Calculated properties

Within PET-OMAD-S (machine-learned potential), the neutral Si vacancy (VSi) (site 1 of 5) in Si5Ge3Sn2 (space group Imm2, No. 44) (relative to the pure elements, supercell of 30 atoms) is found to have a formation enthalpy of 1.36 eV.
Within BEEF-vdW, a substitutional Mg impurity at the Mn site (MgMn) (site 2 of 2) in CaMn2SnO6 (space group R3, No. 146) (site fraction 1/8) is found to have a M_tot per cell of 27 Bohr magnetons and a largest on-site spin moment of 4.356 Bohr magnetons.
the (001) TaNb2O6 surface (space group P4_2/mnm, No. 136) (t_film = 4.4 Å) was studied in r2SCAN+D3(BJ), where its surface energy per unit area equals 1.81 J m-2.
A neutral Pt vacancy (site 2 of 4) in Pt2GeSi (space group Pmc21) (32-atom cell) was studied in PBEsol, where its D(E) averaged from about 0.4 eV below to about 0.4 eV above EF equals 0.265 states/eV per atom.
Within PBEsol, the (10-10) Sc4PdNi3 surface (space group R-3m, No. 166) (t_film = 5.2 Å) is found to have a workfunction of 3.36 eV.
Within LDA, PdCrO4 (space group I4_1md, No. 109) is found to have a net magnetization of 0.31 Bohr magnetons per atom.
Within PBEsol, a substitutional Ta impurity at the Mo site (TaMo) in Mo2Si (space group I4/mcm, No. 140) (site fraction 1/16) is found to have a substitutional energy of -0.40 eV.
A (110) film of W3GeSi5 (ca. 9 Å thick, outermost germanium exchanged for palladium) was studied in HSE06, where its calculated bandgap equals 0.00 eV.
the (100) SrPdAuSi2 surface (space group I-4m2, No. 119) (t_film = 8.7 Å) was studied in GAM, where its workfunction equals 3.83 eV.
Within PBEsol, a substitutional In impurity at the Ge site (InGe) in SrMn2Ge2 (space group I4/mmm, No. 139) (site fraction 1/10) (remark: doubtful: it relaxed to a cell whose proportions differ from the given one's by over 8%) is found to have a D(E) averaged from about 0.4 eV below to about 0.4 eV above EF of 0.615 states/eV per atom, a spin polarisation of the electronic states near the Fermi level of -33.09 %, a M_tot per cell of 21.62 Bohr magnetons and a largest on-site spin moment of 2.414 Bohr magnetons.
Within r2SCAN, CoPtSi (space group P4/nmm, No. 129) is found to have a volume per atom of 12.6 Å³/atom.
Within MS0, a substitutional Sn impurity at the Al site (SnAl) in RuNiGaAl (space group Pmmm, No. 47) (site fraction 1/8) is found to have a D(E) averaged from about 0.4 eV below to about 0.4 eV above EF of 0.335 states/eV per atom.
Al substituting for Zn (site 4 of 4) in Cd2Zn4SSe5 (space group Cm) (1 in 12) was studied in GAM (remark: doubtful: it includes the strain energy of another functional's geometry), where its substitutional energy equals 1.53 eV.
γ-Y2Si2O7 (space group P2_1/c, No. 14) was studied in PBEsol, where its calculated largest gap near EF equals 4.968 eV and its calculated HOMO-LUMO energy gap ΔEHL equals 4.968 eV.
the (010) La8AgSn2 surface (space group C2/m, No. 12) (t_film = 8.0 Å) was studied in r2SCAN+rVV10, where its D(E) averaged from about 0.2 eV below to about 0.2 eV above EF equals 1.195 states/eV per atom.
A neutral Zr-on-Hf antisite (ZrHf) in HfZr3CN3 (space group P4mm, No. 99) (relative to the pure elements, supercell of 32 atoms) was studied in r2SCAN, where its formation enthalpy equals -0.09 eV.
The (10-10) surface of kotulskite (PdTe) (t_film = 3.6 Å) was studied in r2SCAN, where its ⟨dNN⟩ equals 2.709 Å, its slab thickness d between the centres of the outermost atoms equals 1.900 Å and its shortest interatomic distance d_min equals 2.709 Å.
the (10-10) MgCuP surface (space group P-62m, No. 189) (t_film = 10.9 Å) was studied in r2SCAN+rVV10, where its D(E) averaged from about 0.2 eV below to about 0.2 eV above EF equals 0.091 states/eV per atom.
A (001) film of BaCuSe2 (around 9 Å in thickness, indices relative to the ordered structure's axes, outermost Se exchanged for S) was studied in HISS, where its D(E) averaged from about 0.2 eV below to about 0.2 eV above EF equals 0.164 states/eV per atom.
Within r2SCAN, V substituting for Cr in CrHfCN (space group Cm) (1 in 8) is found to have a substitutional energy of -0.62 eV.
A sheet of TaWS3Se (space group Cm) (2 layers) was studied in vdW-DF-cx (remark: doubtful), where its workfunction equals 5.91 eV.
the (11-20) SrHOI surface (space group P6_3mc, No. 186) (t_film = 10.5 Å) was studied in HISS, where its calculated direct gap Eg,dir equals 5.098 eV.
Within HISS, the (110) Ca2V2O7 surface (space group C2/m, No. 12) (t_film = 11.2 Å) is found to have a valence band maximum below the vacuum level of 8.51 eV.
The neutral Si vacancy (VSi) (8-fold site) in Ru4Ge3Si3 (space group C2, No. 5) (40-atom supercell) was studied in r2SCAN, where its average outward displacement of the defect's nearest neighbors equals 0.061 Å and its largest displacement magnitude among host-lattice atoms equals 0.702 Å.
Within r2SCAN-L, a substitutional Hg impurity at the Zn site (HgZn) (site 2 of 2) in ZrPd5Zn4 (space group P4/mmm, No. 123) (site fraction 1/16) (remark: doubtful: it includes the strain energy of another functional's geometry) is found to have a substitutional energy of 1.28 eV.
The (010) surface of Hf2NiGeSi (space group C2/m) (7.7 Å film) was studied in PET-OMat-S (machine-learned potential), where its surface energy per unit area equals 2.07 J m-2.
Zn3Se2Te (space group Cc, No. 9) was studied in HSE12, where its calculated bandgap equals 2.47 eV.
WCo2Pt (space group I-4m2, No. 119) was studied in r2SCAN+rVV10, where its net magnetization equals 0.64 Bohr magnetons per atom.
Within HISS, the (110) Mn4Fe2PtNi3 surface (space group P4mm, No. 99) (t_film = 6.0 Å) is found to have a D(E) averaged from about 0.2 eV below to about 0.2 eV above EF of 0.235 states/eV per atom, a spin polarisation of the electronic states near the Fermi level of -18.87 % and a largest on-site spin moment of 4.249 Bohr magnetons.
Within PBEsol, the (100) TiWNi2Si2 surface (space group P2_1/m, No. 11) (t_film = 12.1 Å) is found to have a workfunction of 3.00 eV.
Within HSE06, a neutral Rh-on-B antisite (RhB) in ScRh2CoB (space group P4/mmm, No. 123) (30-atom supercell) is found to have a D(E) averaged from about 0.4 eV below to about 0.4 eV above EF of 0.215 states/eV per atom, a spin polarisation of the electronic states near the Fermi level of -26.62 %, a M_tot per cell of 10.54 Bohr magnetons and a largest on-site spin moment of 2.153 Bohr magnetons.
A substitutional As impurity at the P site (AsP) in Hf2PSe (space group R3m, No. 160) (25% As substitution) was studied in SCAN+rVV10, where its D(E) averaged from about 0.4 eV below to about 0.4 eV above EF equals 0.551 states/eV per atom.